{"formula": "amorphous oxide with a metal composition of In:Ga:Zn = 1:3:2", "case": "O atom (bonded to 2 In and 2 Zn; 2.95 Å from the defect) at interstitial H (charge -1; as a hydroxyl; nearest metals Ga at 2.3 Å, Zn at 2.5 Å, Zn at 3.0 Å, In at 3.2 Å and Zn at 3.4 Å)", "xc": "LAK on r²SCAN geometries", "remark": "such values missed their lab check; a learned potential made the glass; metals trap two of the electrons, and in HSE06 such forms are almost never as stable as charge +1", "quadrupole coupling C_Q of ¹⁷O [MHz]": -1.47}
{"formula": "amorphous oxide with a metal composition of In:Ga:Zn = 10:1:1", "case": "O atom (bonded to 2 In and 1 Ga; 2.65 Å from the defect) at an O vacancy (charge +2; the missing O was bonded to 4 In; nearest metals In at 2.1 Å, In at 2.2 Å, In at 2.5 Å, In at 2.6 Å and Zn at 3.4 Å)", "xc": "HSE06 on r²SCAN geometries", "remark": "such values missed their lab check; a learned potential made the glass", "quadrupole coupling C_Q of ¹⁷O [MHz]": 6.29}
{"formula": "amorphous oxide with a metal composition of In:Ga:Zn = 2:1:2", "case": "O atom (bonded to 1 In and 2 Zn; 3.14 Å from the defect) at interstitial H (charge -1; as H on metal; nearest metals Zn at 1.6 Å, In at 2.1 Å, In at 2.6 Å, In at 3.0 Å and In at 3.4 Å)", "xc": "DFT (r2SCAN)", "remark": "such values missed their lab check; a learned potential made the glass; usually not the lowest form at this charge", "quadrupole coupling C_Q of ¹⁷O [MHz]": 5.10, "field-gradient asymmetry η": 0.47}
{"formula": "amorphous indium zinc oxide with an atomic In:Zn ratio of 2:1", "case": "O atom (bonded to 2 In and 2 Zn; 3.91 Å from the defect) at interstitial H (charge -1; as H on metal; nearest metals In at 1.8 Å, Zn at 2.2 Å, Zn at 2.5 Å, In at 2.7 Å and In at 3.0 Å)", "xc": "DFT (r2SCAN)", "remark": "such values missed their lab check; a learned potential made the glass; usually not the lowest form at this charge; includes a lasting rearrangement of the glass; the sign means little, as η is near 1", "quadrupole coupling C_Q of ¹⁷O [MHz]": -1.12, "field-gradient asymmetry η": 0.92}